ε-Au3In(100) surface, 4.7 Å thick
functional: r2SCAN
remark: doubtful: it includes the strain energy of another functional's geometry
surface energy: 0.64 J/m²

intermetallic PdAg2(001) surface (#71), 4.3 Å thick
functional: PBE
surface energy: 0.98 J/m²

L10 NiPt(110) surface, 3.8 Å thick
functional: MEAM (force field)
surface energy: 2.16 J/m²

rhodium(IV) oxide(100) surface (#136), 8.9 Å thick
functional: PBE
remark: doubtful: it includes the strain energy of another functional's geometry
surface energy: 1.46 J/m²